Simulation summary

[r2SCAN+rVV10] GaGeAsSe (P63mc): compression modulus = 34 GPa
[r2SCAN+U] monoclinic Gd1 Mo1 O6 Ti1 (P21/c, #14): density ρ = 6.19 g/cm3, energy above the convex hull of competing phases = 19 meV atom⁻¹